crystal & case & method & remark & result \\
\hline
Ne + K system (two neutral atoms in free space) & state: lowest found, energy reference: free atoms & scalar-relativistic ωB97M-V & not checked against measurements & interaction energy ΔE_int at 0.4 Å 912.9 eV; interaction energy ΔE_int at 0.45 Å 690.9 eV; interaction energy ΔE_int at 0.5 Å 516.6 eV; interaction energy ΔE_int at 0.6 Å 288.4 eV; interaction energy ΔE_int at 0.7 Å 169.1 eV; interaction energy ΔE_int at 0.8 Å 105.5 eV \\
W + Pt system (two neutral atoms in free space) & state: lowest found, energy reference: free atoms & scalar-relativistic LDA & not checked against measurements; lacks spin-orbit coupling, which matters here & interaction energy ΔE_int at 1.8 Å -1.424 eV; interaction energy ΔE_int at 2 Å -4.875 eV; interaction energy ΔE_int at 2.2 Å -5.651 eV \\
Sc + Au system (two neutral atoms in free space) & state: lowest found, energy reference: free atoms & scalar-relativistic r²SCAN & not checked against measurements & interaction energy ΔE_int at 0.3 Å 9374.1 eV; interaction energy ΔE_int at 0.35 Å 6286.2 eV; interaction energy ΔE_int at 0.4 Å 4319.8 eV; interaction energy ΔE_int at 0.45 Å 3044.7 eV; interaction energy ΔE_int at 0.5 Å 2205.4 eV; interaction energy ΔE_int at 0.6 Å 1232.8 eV \\
Ca + Y system (two neutral atoms in free space) & state: lowest found, energy reference: free atoms & scalar-relativistic CCSD(T) & not checked against measurements & interaction energy ΔE_int at 1.5 Å 22.56 eV; interaction energy ΔE_int at 1.6 Å 16.07 eV; interaction energy ΔE_int at 1.8 Å 8.477 eV; interaction energy ΔE_int at 2 Å 4.734 eV; interaction energy ΔE_int at 2.6 Å 0.959 eV; interaction energy ΔE_int at 2.8 Å 0.489 eV \\
an isolated pair of neutral Al and Ge atoms & lowest electronic state found, relative to the separate atoms & scalar-relativistic LDA & not checked against measurements & interaction energy ΔE_int at 0.2 Å 7939.4 eV; interaction energy ΔE_int at 0.25 Å 4982.8 eV; interaction energy ΔE_int at 0.3 Å 3256.6 eV; interaction energy ΔE_int at 0.35 Å 2199.9 eV; interaction energy ΔE_int at 0.4 Å 1533.8 eV; interaction energy ΔE_int at 0.45 Å 1105.6 eV \\
Al + Cr system (two neutral atoms in free space) & state: lowest found, energy reference: free atoms & scalar-relativistic r²SCAN & not checked against measurements & interaction energy ΔE_int at 0.15 Å 10731.9 eV; interaction energy ΔE_int at 0.2 Å 6127.5 eV; interaction energy ΔE_int at 0.25 Å 3879.2 eV; interaction energy ΔE_int at 0.3 Å 2640.4 eV; interaction energy ΔE_int at 0.35 Å 1793.7 eV; interaction energy ΔE_int at 0.4 Å 1247.2 eV \\
an isolated pair of neutral Co and Re atoms & lowest electronic state found, relative to the separate atoms & scalar-relativistic MP2 & not checked against measurements; lacks spin-orbit coupling, which matters here & interaction energy ΔE_int at 1 Å 133.1 eV; interaction energy ΔE_int at 1.1 Å 77.43 eV; interaction energy ΔE_int at 1.2 Å 43.97 eV \\
Mn + In system (two neutral atoms in free space) & state: lowest found, energy reference: free atoms & scalar-relativistic LDA & not checked against measurements & interaction energy ΔE_int at 2.2 Å -0.705 eV; interaction energy ΔE_int at 2.4 Å -1.393 eV; interaction energy ΔE_int at 2.6 Å -1.606 eV \\